With r2SCAN+rVV10, we obtain for CuLaSeSrTe2 (Cmcm) a mean phonon frequency ⟨ω⟩ for Sr atoms of 94 cm⁻¹, a mean phonon frequency ⟨ω⟩ for La atoms of 111 cm⁻¹, a mean phonon frequency ⟨ω⟩ for Cu atoms of 96 cm⁻¹, a mean phonon frequency ⟨ω⟩ for Te atoms of 101 cm⁻¹ and a mean phonon frequency ⟨ω⟩ for Se atoms of 132 cm⁻¹.
Calculations on Ba2ScVO6 (Fm-3m) with r2SCAN yield a mean phonon frequency ⟨ω⟩ for Ba atoms of 113 cm⁻¹, a mean phonon frequency ⟨ω⟩ for Sc atoms of 252 cm⁻¹, a mean phonon frequency ⟨ω⟩ for V atoms of 289 cm⁻¹ and a mean phonon frequency ⟨ω⟩ for O atoms of 376 cm⁻¹.